Simulation summary

[DD-RSH-CAM] h-BN [P63/mmc], Ge on B's site: d_min(Ge–N), q = +1 = 1.73 angstrom, Ge off-site displacement, q = +1 = 0.86 angstrom, d_min(Ge–N), q = 0 = 1.77 angstrom, Ge off-site displacement, q = 0 = 0.67 angstrom, d_min(Ge–N), q = -1 = 1.86 angstrom, Ge off-site displacement, q = -1 = 0.75 angstrom
[DD-RSH-CAM] α-N4Si3 [P31c], substitutional Ge on the Si site, 6c Wyckoff site, 4 N neighbors, mean distance 1.74 Å (remark: this charge state isn't settled): d_min(Ge–N), q = +1 = 1.79 angstrom, Ge off-site displacement, q = +1 = 0.12 angstrom, d_min(Ge–N), q = 0 = 1.81 angstrom, Ge off-site displacement, q = 0 = 0.03 angstrom, d_min(Ge–N), q = -2 = 1.97 angstrom, Ge off-site displacement, q = -2 = 1.58 angstrom